Simulation summary

amorphous SiO2 of low density, one H2O molecule, at one cell's bottleneck, in a ring of 9 Si and 9 O atoms, centred 2.33 Å from the nearest atom of the undisturbed glass, closest contact H to O 1.86 Å, at the transition state by r2SCAN+rVV10 (remark: the glass is a bond-switching model) -> ω<sub>harm</sub> of the guest (highest mode, fixed host) 3840 cm⁻¹, harmonic wavenumber ν̃ of the 2nd highest guest mode in a rigid glass matrix 3750 cm⁻¹, 3rd highest guest harmonic frequency in the frozen-host approximation 1590 cm⁻¹, 4th highest harmonic frequency of the guest (host atoms fixed) 480 cm⁻¹, 5th highest harmonic frequency of the guest (host atoms fixed) 460 cm⁻¹, 6th highest harmonic frequency of the guest (host atoms fixed) 280 cm⁻¹